Within HSE06, Y on W's site in 2H-WS2 in P63/mmc (remark: a charge may not be stable; not checked against measurements) is found to have a lowest stable charge of -3 e.

a single Au adatom on bare WC(0001), ending in W was studied in rev-vdW-DF2 (remark: the same calculation in r2SCAN+rVV10 missed its lab check on barriers), where its hopping diffusion barrier in the easiest direction equals 0.252 eV.

Within r²SCAN+rVV10, a vacuum-separated ZrO₂ (100) slab containing 6 cation planes and constructed from the non-centrosymmetric orthorhombic structure (space group Pca2_1) (polar axis c, 1×2 cell, bare, doped with 1 Ca for Zr and 1 O vacancy per 51 Å² cell, dopants in the second cation layer) (remark: this method missed its lab check; the doped film is only metastable with the dopants in the middle; includes a rearrangement of a face with the dopants in the middle) is found to have a segregation energy from the film's middle (negative if favorable) of -0.302 eV per Ca.

a shorted capacitor of tetragonal (P4mm) PbZr0.5Ti0.5O3 (001) between Au(001) electrodes (16 cation planes thick, ending in (Zr,Ti)O2 below and PbO above, ordered alloy, fcc Au strained to fit the film, abrupt single-domain model, polarized away from the top interface, at the interface that the polarization points toward) was studied in r²SCAN+rVV10 (remark: not checked against measurements), where its areal density of contacts from the film's Zr to the electrode's Au equals 12.6 per nm², its shortest length of contacts from the film's Zr to the electrode's Au equals 3.05 Å, its mean length of contacts from the film's Zr to the electrode's Au equals 3.10 Å, its areal density of contacts from the film's Ti to the electrode's Au equals 12.6 per nm², its shortest length of contacts from the film's Ti to the electrode's Au equals 3.11 Å and its mean length of contacts from the film's Ti to the electrode's Au equals 3.17 Å.

The reaction Y* + 3 F* + 2 HBr(g) → Y vacancy + YFBr2(g) + 2 HF(g) at a top Y atom (originally bonded to 8 F) on YF3(010) (1.66 nm² cell) was studied in r²SCAN+rVV10 (remark: this method missed its lab check on which materials etch), where its overall reaction energy per atom removed equals 6.50 eV.

Within HSE06, boron on the oxygen site (B(O)) in α-Al₂O₃ (remark: a charge may not be stable) is found to have a zero phonon line (hole capture at charge +2) of 4.06 eV, a relaxation energy (hole capture at charge +2) of 2.23 eV, an emission peak if radiative (hole capture at charge +2) of 1.84 eV and an emission width at 300 K (hole capture at charge +2) of 1.13 eV.

SiH(NMe2)3 adsorbed on bare In0.5Ga0.5As(110) (coverage 0.69 per nm², intact) was studied in r²SCAN+rVV10 (remark: the alloy is an ordered stand-in), where its net Bader charge on the adsorbate equals 0.04 e and its vacuum level shift on adsorption equals -0.93 eV.

Within r²SCAN molecular dynamics, the recoil ejection of Al from the surface of AlN(0001), with three F for every four top Al atoms (kick along the outward normal to the Al atom, which has 3 Al-N and 2 Al-F bonds to the surface and lies 1.69 Å below the highest atom, 1.00 nm² cell at 0 K, one trajectory after a recoil of 18.23 eV) is found to have a gain in potential energy (at 41.78 fs) of 10.61 eV, a gain in potential energy (at 48.82 fs) of 11.48 eV, a gain in potential energy (at 58.16 fs) of 12.01 eV, a gain in potential energy (at 68.61 fs) of 12.42 eV and a gain in potential energy (at 80 fs) of 12.90 eV.